Calculated properties

Calculations on C$_{10}$H$_{10}$Br$_8$N$_2$Sn (P$\bar{1}$) with r²SCAN+rVV10 yield an electron density-of-states effective mass of 2.6 m0, a conduction-band effective DOS at room temperature of 1e+20 per cm³, a CB1–CB2 separation of 0.35 eV, an effective mass (holes) of 8.3 m0, a valence-band density-of-states effective mass of 8.8 m0 and an effective density of states in the valence band at room temperature of 6.5e+20 per cm³.